Simulation summary

A neutral Hf vacancy in HfMoCr4 [F-43m] (24-atom cell, from the pure elements) was studied in vdW-DF (remark: doubtful: it includes the strain energy of another functional's geometry), where its ΔE_f equals 3.1 eV.
P substituting for N (next to 1 C) in MnC4N6 [P42/mnm] (1 in 24) was studied in HSE06 (remark: not the ground state), where its unit-cell parameter a equals 7.176 Å, its lattice constant c equals 7.500 Å, its average nearest-neighbor distance at the doped site equals 1.559 Å and its atomic volume change ΔΩ/Ω_0 equals 1.194 %.
Within optB88-vdW, a neutral tantalum-on-tungsten antisite defect (site 4 of 6) in ordered Ta0.5Nb0.5W7 [Cmmm, orthorhombic] (32-atom cell, from the pure elements) (remark: doubtful: it includes the strain energy of another functional's geometry) is found to have a ΔE_f of -0.3 eV.
A (100)-oriented slab of Ag4Zn5 (about 8 Å thick ({110} on the underlying cubic axes)) was studied in PBEsol, where its unit-cell parameter a equals 4.039 Å, its length of lattice vector b equals 8.200 Å, its average nearest-neighbor distance equals 2.650 Å and its out-of-plane distance between the outermost atoms equals 6.784 Å.
Ta2Rh3 [Fdd2, orthorhombic] was studied in LDA (remark: doubtful: it includes the strain energy of another functional's geometry), where its enthalpy of formation equals -0.5 eV per atom.
Within HSE06, K4Si2As3P [Cm, monoclinic] is found to have a calculated bandgap of 1.8 eV.
Antimony-site niobium (site 3 of 3) in hexagonal Sb2Te (1 in 24) was studied in PBEsol+DMFT, where its largest persistent d-electron local moment in the paramagnet equals 1.497 Bohr magnetons and its highest instantaneous on-site magnetic moment of the d electrons equals 2.233 Bohr magnetons.
Yttrium-site vanadium in yttrium tetraboride [P4/mbm, tetragonal] (1 in 8) was studied in PBEsol (remark: doubtful), where its total spin magnetic moment of the cell equals 1.646 Bohr magnetons and its highest spin moment of any atom equals 1.692 Bohr magnetons.
A (110)-oriented surface of SrHN [Pnma, orthorhombic] (10.4 Å film) was studied in HSEsol, where its E_vac − E_CBM equals 1.2 eV.
Within HSE06, yttrium-site lanthanum (15-fold site) in Y5Sn3 [P6_3/mcm, hexagonal] (1 in 20) is found to have a DOS within ~0.4 eV of E_F of 0.475 states/eV per atom.
TiTcPtAl [F-43m] was studied in r2SCAN, where its enthalpy of formation equals -1.0 eV per atom.
PtNi3 [R-3m, rhombohedral] was studied in PBEsol, where its longitudinal wave velocity of the polycrystalline aggregate equals 5.337 km/s, its transverse sound velocity v_t of the polycrystalline aggregate equals 2.802 km/s and its elastic Debye temperature θ_D equals 411.5 K.
Within r2SCAN, a neutral magnesium vacancy defect (next to 7 Ag and 1 Au) in Mg3AuAg2 [P-3m1, trigonal] (36-atom cell) is found to have a DOS within ~0.4 eV of E_F of 0.269 states/eV per atom.
A two-dimensional crystal of WSTe was studied in optB86b-vdW, where its valence band maximum below the vacuum level equals 5.2 eV.
Within HISS, Ga substituting for In (site 2 of 5) in Mg3AgIn12 [P4/mmm] (8.33% Ga) is found to have a DOS within ~0.4 eV of E_F of 0.323 states/eV per atom.
Within PBEsol, neutral interstitial hydrogen in RuIrO4 [I4_1md, tetragonal] (24-atom cell, from the pure elements) is found to have a ΔE_f of 0.0 eV.
Within SevenNet-0 (machine-learned potential), Sr3Al2SnGe [Imm2] is found to have an incompressibility of 32 GPa.
Within MS1, NaErO2 [R-3m, rhombohedral] is found to have a highest spin moment of any atom of 2.883 Bohr magnetons.
Sn substituting for Al (site 4 of 4) in IrCu2Al9 [P4/mmm] (1 in 36) was studied in HSE06, where its DOS within ~0.4 eV of E_F equals 0.276 states/eV per atom.
Cu4SiGeTe6 [Cm, monoclinic] was studied in BEEF-vdW, where its mean atomic volume equals 28 Å³ per atom.
A (110)-oriented surface of InGaAsSb [P222_1, orthorhombic] (8.6 Å film) was studied in HSE12+SOC, where its calculated smallest direct gap equals 1.616 eV.
Palladium-site iron in Na2PdH4 [I4/mmm, tetragonal] (1 in 4) was studied in MS0 (remark: doubtful: it includes the strain energy of another functional's geometry), where its ΔE_sub equals 2.4 eV.
A two-dimensional crystal of ordered GeSe0.5Te0.5 [Pmc2_1, orthorhombic] (2 layers) was studied in HSE06 (remark: doubtful), where its E_vac − E_CBM equals 3.4 eV.
Within HSE06+D3(BJ), tantalum-site lead in 1T-tantalum disulphide (25% Pb) is found to have a DOS within ~0.4 eV of E_F of 0.245 states/eV per atom.
Within HSE06, Pb3SnTe2Se2 [C2/m, monoclinic] is found to have a calculated bandgap of 0.7 eV.
The (311) surface of CaF2 [Fm-3m] (6.5 Å film) was studied in r2SCAN+rVV10, where its E_vac − E_CBM equals 1.5 eV.
The (101) surface of Hf5NbFe4 [P4/mmm] (12.2 Å film) was studied in N12, where its work function equals 3.6 eV.
A (100)-oriented surface of CaMn2NP [Cmcm, orthorhombic] (5.3 Å film) was studied in HSE06, where its magnetization M equals 1.5 μ_B/atom.
In2GaSb3 [C2/m, monoclinic] was studied in PBEsol, where its unit-cell parameter a equals 6.201 Å, its length of lattice vector b equals 5.906 Å, its lattice constant c equals 16.85 Å, its density equals 7.154 g/cm^3, its average nearest-neighbor distance equals 2.925 Å and its angle β between the conventional lattice vectors a and c equals 90.83 deg.
Within LDA, a (010)-oriented surface of YScInN3 [Pmmn, orthorhombic] (4.7 Å film) is found to have an E_vac − E_CBM of 2.8 eV.
Within HSE06, YbRu2Ge2 [I4/mmm, tetragonal] is found to have a DOS within ~0.4 eV of E_F of 0.475 states/eV per atom.
Within r2SCAN, a (0001)-oriented surface of Hf3ZrIn3 [P6_3/m, hexagonal] (12.5 Å film) is found to have a work function of 4.2 eV.